{"compound": "(101) surface of α-cristobalite SiO2 with 4.9 Q³ silanols/nm²", "system": "band of the O-C stretch of CH bonded to two C and O (mixed with the Si-O stretch of OH bonded to Si; the lower in wavenumber of 2 such; one mode per cell) at the reacting site after the step O-SiMe3* + [AlMe2(OiPr)]2 → O-Al2Me3(OiPr)2* + SiMe4 (earlier: SiMe3(NMe2) binds at O-H and loses NMe2 as HNMe2), cell area 1.6 nm²", "method": "r²SCAN+rVV10", "remark": "the product may have lower forms", "⟨d⟩ of the stretching bonds [Å]": 1.451, "Cartesian force constant of the bonded pair projected onto the bond axis [eV/Å²]": 15.0, "weight of the assigned motion in the band [%]": 30}